First-principles data

Calculations on amorphous Sb15Te65S20 with r²SCAN with HSE06's shift (remark: a learned potential made the glass) yield a n(1550 nm) of 4.384.
Calculations on amorphous Sb20Ge17Se57Te6 with r²SCAN with HSE06's shift (remark: a learned potential made the glass) yield a n(1550 nm) of 2.901.
With r²SCAN with HSE06's shift, we obtain for amorphous Ge40Te22Se38 (remark: a learned potential made the glass) a n(1550 nm) of 3.586.
Calculations on amorphous Si47Te53 with r²SCAN with HSE06's shift (remark: a learned potential made the glass) yield a n(1550 nm) of 3.093.
With r²SCAN with HSE06's shift, we obtain for amorphous Ge40As22Se38 (remark: a learned potential made the glass) a n(1550 nm) of 3.912.
Calculations on amorphous As50Te36Se14 with r²SCAN with HSE06's shift (remark: a learned potential made the glass) yield a n(1550 nm) of 3.874.
With r²SCAN with HSE06's shift, we obtain for amorphous Si22Te58S20 (remark: a learned potential made the glass) a n(1550 nm) of 3.067.
With r²SCAN with HSE06's shift, we obtain for amorphous Ge20S40Se40 (remark: a learned potential made the glass) a n(1550 nm) of 2.218.